First-principles data

GGA-PBEsol predicts that the band of the torsion of CH3 bonded to Si (mixed with the skeletal bend at OH bonded to two Al; 3 modes per cell) at the reacting site before the step O-SiMe3* + ZnEt2 → O-ZnEt* + SiMe3Et (earlier: SiMe3(NMe2) binds at O-H and loses NMe2 as HNMe2) on OH-terminated α-Al₂O₃(0001) with 15.3 bridging OH nm⁻² (computational cell 1.4 nm² in area) (remark: not checked against measurements; less sure, as it couples to atoms that were held) has an infrared intensity (per cell, field normal to the surface) of 3.8 km/mol.

GGA-PBEsol gives the band of the O-H stretch of hydrogen-bonded OH bonded to Ga and In (one mode per cell) at the reacting site after the step O-ZrCl3* + H2O → O-ZrCl2(OH)* + HCl (earlier: ZrCl4 binds at O-H and loses Cl as HCl) on amorphous InGaZnO₄ surface carrying 6.9 × 10¹⁴ OH/cm² (computational cell 1.2 nm² in area) (remark: not checked against measurements; one small patch, and a learned potential made the glass; other bonds also changed, which the equation doesn't show; the product may have lower forms; rough, from few k-points) an infrared intensity (per cell, summed over both in-plane directions) of 2400 km/mol.

GGA-PBEsol predicts that the band of the Si-O stretch of OH bonded to Si (mixed with the bend of OH bonded to Si; motion of the slab's own bonds; 10 modes per cell) at the reacting site before the step O-H* + MoOCl4 → O-MoOCl3* + HCl on hydroxylated α-cristobalite SiO₂(101) (single silanols, 4.9 OH/nm²) (computational cell 1.6 nm² in area) (remark: not checked against measurements) has an infrared intensity (per cell, field normal to the surface) of 670 km/mol.

GGA-PBEsol predicts that the band of the antisymmetric Hf-N stretch of N bonded to two C and Hf (mixed with the torsion of CH3 bonded to N; skeletal bend at N bonded to two C and Hf; 2 modes per cell) at the reacting site after the step C-H* + Hf(NMe2)4 → C-Hf(NMe2)3* + HNMe2 on hydrogen-terminated diamond (111) surface with one H on each surface C (computational cell 0.9 nm² in area) (remark: not checked against measurements; the product may have lower forms; less sure, as it couples to atoms that were held; rough, from few k-points) has an infrared intensity (per cell, summed over both in-plane directions) of 46 km/mol.

GGA-PBEsol gives the band of the antisymmetric C-H stretch of CH2 bonded to C and Zn (mixed with the antisymmetric C-H stretch of CH3 bonded to C; one mode per cell) at the reacting site after the step ZnEt2 → ZnEt* + Et* on clean (110) surface of molybdenum (computational cell 1.1 nm² in area) (remark: not checked against measurements; the product may have lower forms) an infrared intensity (per cell, field normal to the surface) of 2.4 km/mol.

GGA-PBEsol gives the band of the Ge-H stretch of GeH bonded to Ge and two Si (one mode per cell) at the reacting site after the step AsH3(g) → AsH2* + H* (at two bonded surface atoms (bare Ge and bare Ge)) on Si(110) surface with all other sites capped by H (computational cell 1.3 nm² in area) (remark: not checked against measurements; the product may have lower forms; rough, from few k-points) an infrared intensity (per cell, summed over both in-plane directions) of 130 km/mol.

GGA-PBEsol gives the band of the rock of NH2 bonded to Si (3 modes per cell) at the reacting site before the step N-H* + HfCp(NMe2)3 → N-Hf(C5H5)(NMe2)2* + HNMe2 on β-Si3N4(0001) with 6.0 NH2 and 6.0 NH per nm² (1.5 nm² cell) (remark: not checked against measurements; rough, from few k-points) an infrared intensity (per cell, summed over both in-plane directions) of 370 km/mol.

r2SCAN+rVV10 predicts that the band of the bend of OH bonded to two Hf (the 2nd highest in wavenumber of 3 such; one mode per cell) at the reacting site after the step O-H* + Si2Cl6 → O-Si(SiCl3)Cl2* + HCl (SiCl3 = trichlorosilyl) on hydroxylated (1̄11) face of monoclinic-phase HfO₂ with singly coordinated OH at 2.3 nm⁻² and bridging OH at 2.3 nm⁻² (computational cell 1.3 nm² in area) (remark: not checked against measurements; the product may have lower forms) has an infrared intensity (per cell, field normal to the surface) of 0.4 km/mol.

rev-vdW-DF2 predicts that the band of the Mo-Cl stretch of Cl bonded to Mo and Ru (one mode per cell) at the reacting site before the step MoCl3* → MoCl2* + Cl* (earlier: MoCl5 dissociates at its bond to Cl, then the fragment gives Cl to the face) on bare Ru(0001) (1.0 nm² cell) (remark: not checked against measurements; other bonds also changed, which the equation doesn't show) has an infrared intensity (per cell, field normal to the surface) of 1.9 km/mol.

rev-vdW-DF2 predicts that the band of the antisymmetric deformation of CH3 bonded to C (2 modes per cell) at the reacting site after the step EtSH → SEt* + H* (EtSH dissociates at a bond to H) on clean (110) surface of tungsten (computational cell 1.1 nm² in area) (remark: not checked against measurements; the product may have lower forms) has an infrared intensity (per cell, field normal to the surface) of 3.4 km/mol.

r2SCAN+rVV10 gives the band of the O-H stretch of weakly hydrogen-bonded OH bonded to Al (one mode per cell) at the reacting site after the step O-H* + HfCl4 → O-HfCl3* + HCl on AlN(101̄0) surface with each top-layer Al capped by one OH and each top-layer N by one H (computational cell 0.9 nm² in area) (remark: not checked against measurements; the product may have lower forms) an infrared intensity (per cell, field normal to the surface) of 9.9 km/mol.

rev-vdW-DF2 gives the band of the skeletal bend at C bonded to Mo and O (mixed with the skeletal bend at Mo bonded to three Al and five C; the highest in wavenumber of 4 such; 3 modes per cell) at the reacting site after the step Mo(CO)6 → Mo(CO)5* + CO* on clean (111) surface of aluminum (computational cell 1.1 nm² in area) (remark: not checked against measurements; the product may have lower forms) an infrared intensity (per cell, field normal to the surface) of 70 km/mol.

rev-vdW-DF2 gives the band of the S-H stretch of hydrogen-bonded SH2 bonded to Zn (the lower in wavenumber of 2 such; one mode per cell) on ZnS(110) (B3 structure) with a partially dissociated H₂S layer (1:1 with surface Zn, one-third present as SH + H) (computational cell 1.2 nm² in area) (remark: not checked against measurements) an infrared intensity (per cell, field normal to the surface) of 0.1 km/mol.

GGA-PBEsol gives the band of the skeletal bend at N bonded to two C and Ge (mixed with the skeletal bend at Ge bonded to three Ge and N; the higher in wavenumber of 2 such; one mode per cell) at the reacting site after the step Ge-H* + Hf(NEtMe)4 → Ge-NEtMe* + HfH(NEtMe)3 on Ge(100)-(2×1):H with one H bonded to each Ge of every dimer (computational cell 1.3 nm² in area) (remark: not checked against measurements; the product may have lower forms) an infrared intensity (per cell, field normal to the surface) of 0.0 km/mol.

r2SCAN+rVV10 gives the band of the symmetric C-H stretch of CH3 bonded to Pt (3 modes per cell) at the reacting site after the step Pt(MeCp)Me3 → C9H15Pt* + H* (Pt(MeCp)Me3 dissociates at a C-H bond of the ring's methyl) on Ir(111), with a quarter layer of O in fcc hollows (2×2) (computational cell 1.0 nm² in area) (remark: not checked against measurements; the product may have lower forms) an infrared intensity (per cell, field normal to the surface) of 25 km/mol.